Simulation summary

Within r²SCAN+rVV10, a single V adatom on V(110) (remark: this method missed its lab check on metal adatoms; functionals disagree on its spin; the slab's magnetism may be an artefact) is found to have an adsorption energy relative to the free atom (negative = bound) of -4.227 eV.
a single Ta adatom on Al(100) was studied in r²SCAN+rVV10 (remark: this method missed its lab check on metal adatoms; a lower site may have been missed; the adatom is metastable, as it's lower once it enters or rearranges the surface), where its adsorption energy relative to the free atom (negative = bound) equals -5.165 eV.
Within r²SCAN+rVV10, a single Zn adatom on Os(0001) (remark: this method missed its lab check on metal adatoms) is found to have an adsorption energy relative to the free atom (negative = bound) of -2.112 eV.
Within rev-vdW-DF2, single-atom Ti on monolayer h-BN (remark: the same calculation in r2SCAN+rVV10 missed its lab check on metal adatoms) is found to have an adsorption energy relative to the free atom (negative = bound) of -0.927 eV.
Within RPBE, an isolated P adatom on the bare TaC(100) surface (remark: not checked against measurements) is found to have an adsorption energy relative to the free atom (negative = bound) of -3.688 eV.
a single In atom adsorbed on Ta(110) was studied in RPBE (remark: the same calculation in r2SCAN+rVV10 missed its lab check on metal adatoms), where its adsorption energy relative to the free atom (negative = bound) equals -2.441 eV.
Within RPBE, a single Rh adatom on Ag(100) (remark: the same calculation in r2SCAN+rVV10 missed its lab check on metal adatoms) is found to have an adsorption energy relative to the free atom (negative = bound) of -2.769 eV.
Within RPBE, isolated Ru(ads) on biaxially strained Ni(111) (ε = −1.5%, compressive) (remark: the same calculation in r2SCAN+rVV10 missed its lab check on metal adatoms) is found to have an adsorption energy relative to the free atom (negative = bound) of -3.938 eV.